Simulation summary

## Ca$_2$Ge$_2$NiRu [No. 115]
HISS results
density of states within about 0.2 eV of the Fermi energy: 0.382 states/eV per atom
VRH shear modulus G: 46.82 GPa
VRH Young's modulus: 114.3 GPa
C11: 168.9 GPa
C12: 45.67 GPa
C13: 46.71 GPa

## Mo4CuAl3 [P3m1]
EAM (force field) results
remark: without LO-TO splitting
top zone-centre optical mode: 262 cm⁻¹

## Ir$_2$ScTa [No. 65]
DFT (PBEsol) results
remark: without LO-TO splitting
top zone-centre optical mode: 279 cm⁻¹

## InLu$_2$O$_6$Sn$_3$ [No. 12], under biaxial strain of -3% in the (010) plane
N12 results
remark: doubtful
total energy per atom referenced to zero strain: 22.04 meV atom⁻¹

## ordered In$_{0.25}$Ga$_{0.75}$Te$_{0.75}$S$_{0.25}$ [No. 156], under biaxial strain of -2% in the (0001) plane
SCAN+rVV10 results
cell volume per atom: 29 Å³/atom

## Ge$_3$PtSr [No. 107], under 5 GPa pressure
rev-vdW-DF2 results
cell volume per atom: 20 Å³/atom

## NbW$_2$ [No. 227]
HSE06 hybrid DFT results
remark: doubtful: it includes the strain energy of another functional's geometry
heat of formation: 0.1 eV/atom

## PbPtO4 [I41md], on the lattice of SnPtO4
HSE06 hybrid DFT results
calculated bandgap: 2.4 eV

## CNb$_2$Si [No. 25]
DFT-LDA results
density of states within about 0.2 eV of the Fermi energy: 0.632 states/eV per atom
Fermi-surface average of v$_F$: 2.641 10⁵ m/s

## Cl$_6$CrW [No. 148]
HISS results
remark: not the ground state
net spin moment: 0.0 μB/atom

## CY$_5$ [No. 166], keeping the La$_5$C lattice
rVV10 results
remark: without LO-TO splitting
top zone-centre optical mode: 325 cm⁻¹

## r-boron monosulfide
mBEEF results
remark: doubtful: it includes the strain energy of another functional's geometry
heat of formation: -0.5 eV/atom

## GaAlN2 [P-4m2], -0.8% biaxial strain in the (001) plane
PBEsol on HSE06 bands+SOC results
one-third of the trace of the electron mobility tensor at 300 K: 1136 cm2/V·s
directionally averaged electron mobility in the plane of the applied strain at T = 300 K: 1136 cm2/V·s
out-of-plane component of the electron mobility μ$_n$ under in-plane strain (300 K): 1136 cm2/V·s
experimental value: Al0.5Ga0.5N (alloy, P63mc): electron mobility 74 cm²/(V s) (film, 4.4e+18 carriers per cm³, n-type, Si-In co-doped)

## ZrRhSi [Pnma]
PET-OMAD-S (machine-learned potential) results
VRH shear modulus G: 79.81 GPa
VRH Young's modulus: 206.9 GPa
Hill-averaged Poisson ratio: 0.296
polycrystalline longitudinal sound velocity: 5.925 km s⁻¹
polycrystalline shear wave velocity: 3.190 km s⁻¹
Debye characteristic temperature from elastic data: 423.6 K

## In$_3$LaLu$_2$ [No. 123]
PBEsol+SOC results
density of states within about 0.2 eV of the Fermi energy: 0.589 states/eV per atom

## AgAuPd$_2$Sn [No. 156]
HSE06 hybrid DFT results
remark: doubtful: it includes the strain energy of another functional's geometry
heat of formation: -0.3 eV/atom

## NaK3ZrSe4 [P-43m]
r2SCAN meta-GGA results
cell volume per atom: 51 Å³/atom

## TiNbAu [P4/nmm], +1.6% uniaxial strain along [100]
r2SCAN meta-GGA results
cell volume per atom: 17 Å³/atom

## MgGeP2 [I-42d], +0.8% uniaxial strain along [001]
r²SCAN+D3(BJ) results
cell volume per atom: 22 Å³/atom

## As$_2$La$_3$P [No. 71]
HSE06 hybrid DFT results
VRH shear modulus G: 46.72 GPa
VRH Young's modulus: 115.3 GPa
Hill-averaged Poisson ratio: 0.234
polycrystalline longitudinal sound velocity: 4.851 km s⁻¹
polycrystalline shear wave velocity: 2.857 km s⁻¹
Debye characteristic temperature from elastic data: 307.2 K

## ordered Mg$_{0.5}$Cd$_{0.25}$Zn$_{0.25}$Te [No. 115], under 6 GPa pressure
r2SCAN meta-GGA results
calculated bandgap: 2.4 eV

## In2BAs2Sb [Imm2]
r²SCAN-L results
calculated bandgap: 0.2 eV

## Ti4RhPd [P4/mmm], -1% biaxial strain in the (001) plane
HSE06 hybrid DFT results
remark: without LO-TO splitting
top zone-centre optical mode: 342 cm⁻¹

## S$_2$Se$_4$VZr$_2$ [No. 156]
r2SCAN meta-GGA results
remark: doubtful: it includes the strain energy of another functional's geometry
heat of formation: -1.4 eV/atom

## GaNbZn$_2$ [No. 123]
optB88-vdW results
remark: doubtful: it includes the strain energy of another functional's geometry
heat of formation: -0.2 eV/atom

## HTeY [No. 194]
DFT-LDA results
remark: without LO-TO splitting
top zone-centre optical mode: 990 cm⁻¹

## MoNi2Al [P4/mmm]
DFT-LDA results
density of states within about 0.2 eV of the Fermi energy: 0.805 states/eV per atom
Fermi-surface average of v$_F$: 3.655 10⁵ m/s

## AgAl$_2$PdTa$_2$ [No. 12]
EAM (force field) results
remark: doubtful: it relaxed to a cell whose proportions differ from the given one's by over 8%
K$_0$: 144 GPa

## AlCTaZr [No. 186]
PET-OMat-S (machine-learned potential) results
remark: without LO-TO splitting
top zone-centre optical mode: 631 cm⁻¹

## CuAlTe2 [Pm], at 0.5 GPa
MACE-MPA-0+D3(BJ) (machine-learned potential) results
cell volume per atom: 24 Å³/atom

## BGaNSb [No. 156], under biaxial strain of +2.4% in the (0001) plane
HISS results
calculated bandgap: 0.0 eV

## Co$_2$P$_2$Y [No. 139], biaxially strained by -2.4% in the (100) plane, cell otherwise fixed
HSE06 hybrid DFT results
calculated bandgap: 0.0 eV